Calculated properties

Q: What does r2SCAN meta-GGA give for Ta2CuPtPd12 (I4/mmm)?
A: The volume is 14.9 Å³/atom.

Task: estimate the MACE-MPA-0 (machine-learned potential) result for AgCo4MnTe7Se (R3m).
Answer: volume 22.7 Å³/atom